First-principles data

A (100)-oriented surface of PtCu [C2/m] (6.6 Å film) was studied in GGA-PBEsol, where its surface energy equals 2.14 J/m².
Within GGA-PBEsol, a neutral vacancy on the gallium sublattice in CuAu-ordered GaAlN2 (32-atom cell) is found to have a net spin moment of the cell of 3 μB and a largest spin moment on one atom of 0.225 μB.
The (111) surface of PtIn2 [Fm-3m] (3.7 Å film) was studied in PET-OMAD-S (machine-learned potential), where its surface energy equals 0.79 J/m².
Ga substituting for Ir in IrO2 [Pa-3] (1 in 8) was studied in r²SCAN, where its density of states within about 0.4 eV of the Fermi level equals 0.573 states/eV per atom.
Within GGA-PBEsol, a (010)-oriented surface of Al2AsSb [Cm] (13.2 Å film) is found to have a work function of 4.23 eV.
A (11-20)-oriented surface of CoAgCu2 [P-6m2] (3.9 Å film) was studied in r²SCAN, where its work function equals 4.34 eV.
In experiments on SiO2 (P41212), a = 4.98, c = 6.95 Å (α-cristobalite). Within GGA-PBE, alpha-cristobalite silica [P4_12_12] is found to have a lattice constant a of 5.067 Å and a lattice constant c of 7.065 Å.
Within HSE06@PBE, an isolated sheet of LiBiCl4 [C2/m] (2 layers) is found to have an ionization potential of 8.11 eV.
Within PET-MAD-S 1.6 (machine-learned potential), TaWMo [Cmmm] is found to have a volume of 16.5 Å³ per atom.
A (100)-oriented surface of Sc3Ga2N5 [C2/m] (13.5 Å film) was studied in GGA-PBEsol, where its ionization potential equals 4.35 eV.
A niobium atom occupying a molybdenum lattice site in MoSiC2 [P6_3mc] (25% Nb) was studied in WC, where its density of states within about 0.4 eV of the Fermi level equals 0.431 states/eV per atom.
Experiment gives In2O3 (Ia-3) an ionisation energy of 8.15 eV. A (100)-oriented surface of Rh2O3(II)-type indium oxide (15.9 Å film) was studied in HSE06@PBE, where its ionization potential equals 6.91 eV.
Within CHGNet 0.3.0 (machine-learned potential), an isolated sheet of HfPtS4 is found to have a highest zone-centre vibration of the computed cell of 354.0 cm⁻¹.
Within SevenNet-0 (machine-learned potential), Sb substituting for S in PtSSe [C2/m] (1 in 12) (remark: doubtful: it includes the strain energy of another functional's geometry) is found to have a substitution energy of -0.25 eV.
An indium atom occupying a magnesium lattice site in MgSc4CdAl2 [R-3m] (1 in 4) was studied in r²SCAN, where its density of states within about 0.4 eV of the Fermi level equals 0.632 states/eV per atom.
Within GGA-PBEsol, a (11-20)-oriented surface of LiMoC2 [R-3m] (9.2 Å film) is found to have a surface energy of 1.29 J/m².
An isolated sheet of Hf2TiS3Se3 [Cm] (1 layer) was studied in MACE-MPA-0+D3(BJ) (machine-learned potential), where its cleavage energy equals 0.48 J/m².
W3MoS5Se3 [Cm] was studied in GGA-PBE, where its calculated widest gap near the Fermi level equals 0.839 eV and its calculated gap between filled and empty levels equals 0.839 eV.
A neutral Sb-on-Ga antisite (site 5 of 5) in InGa5As5Sb [P3m1] (36-atom cell) was studied in PBE+D3(BJ) (remark: doubtful), where its net spin moment of the cell equals 0.243 μB and its largest spin moment on one atom equals 0.050 μB.
Within rev-vdW-DF2, a neutral tungsten antisite on the niobium site in NbWS4 [Pmma] (24-atom cell, from the pure elements) (remark: doubtful: it includes the strain energy of another functional's geometry) is found to have a defect formation energy of 0.52 eV.
A neutral vacancy on the hydrogen sublattice in PbHCl [P6_3/mmc] (24-atom cell, from the pure elements) was studied in vdW-DF-C09 (remark: doubtful: it includes the strain energy of another functional's geometry), where its defect formation energy equals -0.15 eV.
A neutral vacancy on the aluminum sublattice (site 3 of 3) in alumina [R-3] (40-atom cell, O-rich) was studied in r²SCAN+rVV10 (remark: doubtful: it includes the strain energy of another functional's geometry), where its defect formation energy equals 3.58 eV.
Pd2SiGe [P2_1] was studied in GGA-PBE, where its shortest distance between two atoms equals 2.447 Å.
ZrTiS4 [P2_1/m] was studied in PET-OMAD-S+D3(BJ) (machine-learned potential), where its volume equals 17.4 Å³ per atom.
Within optB88-vdW, an isolated sheet of TaWS4 [Pmma] (2 layers) is found to have a density of states within about 0.2 eV of the Fermi level of 0.433 states/eV per atom.
Sn3PbSi4C5Ge3 [Pm] was studied in r²SCAN, where its volume equals 17.3 Å³ per atom.
RuNi6Al7 [P4/mmm] was studied in GGA-PBEsol, where its density of states within about 0.4 eV of the Fermi level equals 0.448 states/eV per atom.
Within DFT-LDA, a sheet of ScSbSe2Te [R3m] (2 layers) is found to have a cleavage energy of 0.40 J/m².
Within HSE, an isolated sheet of titanium trichloride is found to have a calculated gap between filled and empty levels of 2.567 eV and a largest spin moment on one atom of 0.919 μB.
Ga4As3P [P-43m] was studied in PET-OMat-S (machine-learned potential), where its energy of formation equals -0.35 eV per atom.
Experimentally, undoped TiO2 (rutile, P42/mnm) has a band gap of 3.05 eV (298 K). Within GGA-PBEsol, a neutral vacancy on the titanium sublattice in rutile titanium dioxide (24-atom cell) is found to have a calculated widest gap near the Fermi level of 1.694 eV and a calculated gap between filled and empty levels of 0.034 eV.
The (100) surface of Ba3SrBi2 [Immm] (10.6 Å film) was studied in GGA-PBEsol, where its ionization potential equals 1.47 eV.